{"formula": "Sn2Ga3PtCa3", "sg": "No. 189", "xc": "r2SCAN", "hyperbolic window width [eV]": 0.00, "average interband ε₂ between 800 and 2500 nm": 26}
{"formula": "BaCa2Zn", "sg": "P4mm", "xc": "r2SCAN", "hyperbolic window width [eV]": 0.00, "average interband ε₂ between 800 and 2500 nm": 34}
{"formula": "LaYPd4Ga2", "sg": "P-6m2", "xc": "r2SCAN", "hyperbolic window width [eV]": 0.00, "average interband ε₂ between 800 and 2500 nm": 28}
{"formula": "Ba2NiIrSi2", "sg": "P-4m2", "xc": "r2SCAN+rVV10", "hyperbolic window width [eV]": 0.00, "average interband ε₂ between 800 and 2500 nm": 24}
{"formula": "Co2Fe", "sg": "No. 65", "xc": "r2SCAN", "hyperbolic window width [eV]": 0.00, "average interband ε₂ between 800 and 2500 nm": 18}
{"formula": "Al4Zn5Ag", "sg": "No. 12", "xc": "r2SCAN", "hyperbolic window width [eV]": 0.00, "average interband ε₂ between 800 and 2500 nm": 60}
{"formula": "In3ScY2", "sg": "No. 123", "xc": "r2SCAN", "hyperbolic window width [eV]": 0.00, "average interband ε₂ between 800 and 2500 nm": 35}
{"formula": "tellurium (Te)", "sg": "No. 166", "xc": "r2SCAN+rVV10", "hyperbolic window width [eV]": 0.03, "average interband ε₂ between 800 and 2500 nm": 14}
{"formula": "Sn7Ag2Ba3", "sg": "No. 65", "xc": "r2SCAN", "hyperbolic window width [eV]": 0.00, "average interband ε₂ between 800 and 2500 nm": 45}
{"formula": "Al2AuSc3", "sg": "No. 123", "xc": "r2SCAN", "hyperbolic window width [eV]": 0.00, "average interband ε₂ between 800 and 2500 nm": 32}
{"formula": "SnNi4Ca2As3", "sg": "No. 115", "xc": "r2SCAN", "hyperbolic window width [eV]": 0.00, "average interband ε₂ between 800 and 2500 nm": 27}
{"formula": "Ga2AuCa5", "sg": "No. 140", "xc": "r2SCAN", "hyperbolic window width [eV]": 0.00, "average interband ε₂ between 800 and 2500 nm": 32}
{"formula": "lanthanum aluminum germanide (LaAlGe)", "sg": "No. 194", "xc": "r2SCAN", "hyperbolic window width [eV]": 0.00, "average interband ε₂ between 800 and 2500 nm": 36}
{"formula": "PdNiY2", "sg": "No. 26", "xc": "r2SCAN", "hyperbolic window width [eV]": 0.00, "average interband ε₂ between 800 and 2500 nm": 35}
{"formula": "Sn6Mg6Sr", "sg": "No. 71", "xc": "r2SCAN", "hyperbolic window width [eV]": 0.00, "average interband ε₂ between 800 and 2500 nm": 41}
{"formula": "CaPt2Al5", "sg": "Immm", "xc": "r2SCAN", "hyperbolic window width [eV]": 0.00, "average interband ε₂ between 800 and 2500 nm": 34}
{"formula": "ordered BaGa1.5Al0.5", "sg": "No. 69", "xc": "r2SCAN", "hyperbolic window width [eV]": 0.00, "average interband ε₂ between 800 and 2500 nm": 23}
{"formula": "In2TcTh6", "sg": "No. 189", "xc": "r2SCAN", "hyperbolic window width [eV]": 0.00, "average interband ε₂ between 800 and 2500 nm": 69}
{"formula": "Ca4ZrTa3N8", "sg": "R-3m", "xc": "r2SCAN", "hyperbolic window width [eV]": 0.22, "average interband ε₂ between 800 and 2500 nm": 2.1}
{"formula": "AlTa2Ti", "sg": "No. 123", "xc": "r2SCAN", "hyperbolic window width [eV]": 0.00, "average interband ε₂ between 800 and 2500 nm": 42}
{"formula": "La4SiBiTe2", "sg": "P2/m", "xc": "r2SCAN+rVV10", "hyperbolic window width [eV]": 0.00, "average interband ε₂ between 800 and 2500 nm": 3.4}
{"formula": "Mo6Ta", "sg": "No. 139", "xc": "r2SCAN", "hyperbolic window width [eV]": 0.00, "average interband ε₂ between 800 and 2500 nm": 54}
{"formula": "Th3AgC", "sg": "Cmcm", "xc": "r2SCAN", "hyperbolic window width [eV]": 0.00, "average interband ε₂ between 800 and 2500 nm": 51}
{"formula": "Ga2Cu4Mg3", "sg": "No. 12", "xc": "r2SCAN", "hyperbolic window width [eV]": 0.00, "average interband ε₂ between 800 and 2500 nm": 44}
{"formula": "CuMg2Ca2", "sg": "No. 72", "xc": "r2SCAN", "hyperbolic window width [eV]": 0.00, "average interband ε₂ between 800 and 2500 nm": 43}
{"formula": "Sr2LaZn9", "sg": "R-3m", "xc": "r2SCAN", "hyperbolic window width [eV]": 0.00, "average interband ε₂ between 800 and 2500 nm": 53}
{"formula": "Pd5Y2Ge2", "sg": "No. 123", "xc": "r2SCAN", "hyperbolic window width [eV]": 0.00, "average interband ε₂ between 800 and 2500 nm": 39}
{"formula": "PdIr3Sc4", "sg": "No. 123", "xc": "r2SCAN", "hyperbolic window width [eV]": 0.00, "average interband ε₂ between 800 and 2500 nm": 47}
{"formula": "Rh3HfY2", "sg": "No. 164", "xc": "r2SCAN", "hyperbolic window width [eV]": 0.00, "average interband ε₂ between 800 and 2500 nm": 28}
{"formula": "Al2Pd8Si", "sg": "No. 12", "xc": "r2SCAN", "hyperbolic window width [eV]": 0.00, "average interband ε₂ between 800 and 2500 nm": 38}
{"formula": "Ga7Au4Y3", "sg": "No. 12", "xc": "r2SCAN", "hyperbolic window width [eV]": 0.00, "average interband ε₂ between 800 and 2500 nm": 52}
{"formula": "HfAuZn", "sg": "P63/mmc", "xc": "r2SCAN", "hyperbolic window width [eV]": 0.00, "average interband ε₂ between 800 and 2500 nm": 23}